{"compound": "O vacancy with added H near the interface of Al2O3 on cation-terminated In0.5Ga0.5As(001)", "system": "0.1 Å into the In0.5Ga0.5As from interface 1, the upper cation-terminated (001) face of In0.5Ga0.5As against Al2O3", "method": "TASK", "remark": "one site in one model; shallow levels aren't counted; the passivant doesn't stay bonded at the defect", "defect charge q stable over the whole In0.5Ga0.5As bandgap [e]": 1}
{"compound": "interstitial H near the interface of pseudomorphic In0.5Ga0.5As on InP(001)", "system": "3.4 Å into the InP from interface 1, bonded to 1 P at charge +1, bonded to 1 In at charge -1", "method": "r²SCAN", "remark": "one site in one model; shallow levels aren't counted; its depth differs with its charge", "defect charge q stable over the whole In0.5Ga0.5As bandgap [e]": 1}